Calculated properties

Compound	System	Theory	Remark	Lower limit of log₁₀[r_uptake(Cl-terminated Si)/r_uptake(SiO₂)] at 150 °C	Lower limit of log₁₀[r_uptake(Cl-terminated Si)/r_uptake(SiO₂)] at 250 °C	Lower limit of log₁₀[r_uptake(Cl-terminated Si)/r_uptake(SiO₂)] at 350 °C	Upper bound on log10 of the ratio of the uptake rate on Cl-terminated Si to that on SiO₂ at 150 °C	Upper bound on log10 of the ratio of the uptake rate on Cl-terminated Si to that on SiO₂ at 250 °C	Upper bound on log10 of the ratio of the uptake rate on Cl-terminated Si to that on SiO₂ at 350 °C
Si(100)-(2×1), with one Cl on each dimer atom versus amorphous SiO2 with 4.1 OH per nm²	initial uptake of bis(ethylbenzene)molybdenum with no inhibitor, precursor at 10 Pa	transition-state theory on optB88-vdW//r²SCAN+rVV10 (no better than guessing on published processes)	r2SCAN+rVV10 missed its lab check on sticking probabilities; first steps on ideal surfaces, not a film's selectivity; one patch of a glass that a learned potential made; the limits are for a further step that takes 1 s or no time; the slab has a lower form; this approach missed its lab check on selectivity; uptake on Cl-terminated Si is rough; uptake on SiO2 is rough	-17.7	-13.7	-11.7	3.2	-9.4	-5.9